Formula & Symmetry & Method & Remark & E$_f$ [eV per atom] \\
\hline
ZnAgSrGe$_2$ & I$\bar{4}$m2, tetragonal & AM05 & doubtful: it includes the strain energy of another functional's geometry & -0.38 \\